DFT results

Formula, Case, Functional, Remark, Quadrupole coupling C_Q of ¹⁷O [MHz], Field-gradient asymmetry η
a-InGaZnO4, "O atom (of a hydroxyl; neighbours Ga at 1.95 Å (which has 4 O), Ga at 1.95 Å (5 O); H at 0.976 Å; 0.98 Å from the defect) at interstitial H (charge -1; as a hydroxyl; nearest metals Ga at 2.4 Å, Ga at 2.5 Å, Zn at 2.8 Å, Ga at 2.9 Å and Ga at 3.1 Å)", r2SCAN, "such values missed their lab check; a learned potential made the glass; metals trap two of the electrons, and in HSE06 such forms are almost never as stable as charge +1", 6.63, 0.69